DFT results

According to MGGAC, the (11-20) surface of Zn₃CdS₂Te₂ (space group #156) (6.2 Å film) has an ionization potential of 6.1 eV.

According to r2SCAN, the (0001) surface of Cr₃N₂ (space group #167) (9.4 Å film) has a workfunction of 5.6 eV.

According to r2SCAN, the (010) surface of Zn₃NiY (space group #11) (8.0 Å film) has a workfunction of 3.7 eV.

According to r2SCAN, InHg₂SrSb (space group #12) has an atomic volume of 28 A^3/atom.

According to PBEsol, a neutral H interstitial (Hᵢ) in barium yttrium oxide (space group #63) (28-atom cell, from the pure elements) has a formation energy of 2.1 eV.

At the HISS level, ScInAl2N4 (space group C2/m) shows a calculated direct gap Eg,dir of 3.890 eV.

According to HSE06, the (100) surface of SrAgTeF (space group P4/nmm) (6.4 Å film) has an E_vac − E_CBM of 2.5 eV.

At the PBEsol level, the (100) surface of CeOBiS₂ (space group #129) (4.0 Å film) shows a magnetic moment of 0.1 μB per atom.

According to HSE06, the (010) surface of honeycomb layered Na₃SbCo₂O₆ (4.5 Å film) (remark: doubtful: the result may owe much to the strain of another method's geometry) has a calculated E_gap of 3.0 eV.

At the HSE12s level, a (001) surface slab of ScCa₂O₃ (about 10 Å thick ({110} on the underlying cubic axes), with Sr for the outermost Ca) shows a density of states within about 0.2 eV of the Fermi energy of 0.205 states/eV per atom.

According to BEEF-vdW, a neutral Al-site vacancy (V(Al)) in BiAl₂SbO₈ (space group #65) (24-atom cell) has a total spin moment per cell of 2.97 Bohr magnetons and a largest local spin magnetic moment μ_spin of 0.456 Bohr magnetons.

According to r2SCAN, a (001) surface slab of Cu₂Au₃ (about 13 Å thick ({111} on the underlying tetragonal axes)) has a workfunction of 4.8 eV.

According to r2SCAN, a neutral O-site vacancy (V(O)) (site 1 of 4) in GaSc₃O₆ (space group #36) (40-atom cell, from the pure elements) has a formation energy of 4.9 eV.

According to MACE-MPA-0 (machine-learned potential), Sn-site B (B(Sn)) in calcium orthostannate (space group #55) (1 in 4) has a substitution energy E_sub of 0.6 eV.

At the r2SCAN+D4 level, the (11-20) surface of ZnSrOTe (space group #186) (6.2 Å film) shows a γ_surf of 0.6 J m-2.

At the PBEsol+DMFT level, the (11-20) surface of AgCo₃ (space group #187) (3.9 Å film) shows a largest screened d-shell local moment in the paramagnetic phase of 1.500 Bohr magnetons, a maximum short-time (τ = 0) d-shell moment of 1.833 Bohr magnetons and a quasiparticle mass renormalization of 4.670.

At the r2SCAN level, a neutral Sb vacancy in Nb3Sb (space group Pm-3n) (32-atom cell, Nb-rich) shows a formation energy of 4.2 eV.

According to optB88-vdW, the (100) surface of BiSc₆Se₃ (space group #11) (10.0 Å film) has a density of states within about 0.2 eV of the Fermi energy of 0.820 states/eV per atom.

At the HISS+SOC level, the (110) surface of MnTa₃ (space group #123) (6.6 Å film) shows a workfunction of 4.8 eV.

According to r2SCAN+rVV10, NiCoSi (space group #62) has an atomic volume of 10 A^3/atom.

At the LDA level, P substituting for As (next to 4 In) in In4Ga3As3Sb4 (space group P1) (1 in 6) (remark: doubtful: it includes the strain energy of another functional's geometry) shows a substitution energy E_sub of 0.0 eV.

At the mBEEF level, Si substituting for C (site 2 of 4) in W2Mo5C7 (space group P-6m2) (14.3% Si) shows a density of states within about 0.4 eV of the Fermi energy of 0.317 states/eV per atom.

According to PET-OMat-S (machine-learned potential), the (11-20) surface of NiLaSi₂ (space group #166) (5.9 Å film) has a γ_surf of 1.2 J m-2.

According to r2SCAN-L, Ga₃Zn₄Ca₂Si (space group #115) has a density of states within about 0.4 eV of the Fermi energy of 0.308 states/eV per atom.